First-principles data

CoSrI4 in I41/a (transition: Néel) was studied in r2SCAN+U+rVV10 fit to orders, where its θCW (fit to energies of magnetic configurations) equals -17 K. Within r2SCAN+U, Co2LiP3O10 in P21/m is found to have a computed bandgap after full lithium extraction of 0.34 eV. Cs6Te2S in Immm was studied in DFT-PBE, where its formation energy equals -1.0 eV/atom. Rb3NiCl5 in P63/mcm was studied in r2SCAN+U, where its V/N equals 28 Å³ per atom.